| compound | symmetry | system | theory | theoretical E_gap [eV] |
|---|---|---|---|---|
| Mg4CdZnO6 | P2/m | - | GGA-PBEsol | 2.41 |
| Al3InN4 | Pm-3m | uniaxial strain ∥ [110]: -3%, transverse dimensions constant | PBE0@PBE | 4.08 |